{"formula": "h-boron nitride", "sg": "P63/mmc, no. 194", "case": "O substitutional on N neighboring a C substitutional on N, at the measured lattice, charge +1, spin 1/2, about Cs symmetry, nucleus: N with 3 B at 1.40 to 1.48 Å, 2.53 Å from the atom with the most spin", "xc": "HSE", "principal ¹⁴N hyperfine value (smallest in size) [MHz]": -0.69, "principal ¹⁴N hyperfine value (middle in size) [MHz]": -1.28, "principal ¹⁴N hyperfine value (largest in size) [MHz]": 6.57, "core-polarization part of the isotropic ¹⁴N hyperfine coupling [MHz]": -2.55}